Computed values

## AgGe2AsP2 (010) surface in Cmc2_1
r²SCAN+rVV10 results
remark: perhaps lowered by a distortion
surface energy: 0.65 J/m2

## CsRb2Hf3Ge3TaO16 (111) surface in Cmc2_1
DFT (r2SCAN) results
surface energy: 0.77 J/m2

## hafnium tungsten rhenium nitride (HfWRe2N6) in C222_1, (132) facet
DFT (r2SCAN) results
surface energy: 2.62 J/m2

## cubic inverse perovskite Sr3SiO (211) surface
r²SCAN+rVV10 results
surface energy: 0.91 J/m2

## calcium hafnium sulfide (CaHf3S6) in C2/m, (001) facet
r²SCAN+rVV10 results
surface energy: 0.64 J/m2

## cesium rubidium oxide (Cs2Rb4O) in I4/mmm, (103) facet
DFT (r2SCAN) results
surface energy: 0.08 J/m2

## ZnSc2S4 thiospinel (311) surface
DFT (r2SCAN) results
surface energy: 0.76 J/m2

## In2TeO6 (indium tellurate) in P312, (11-22) facet
DFT (r2SCAN) results
surface energy: 1.19 J/m2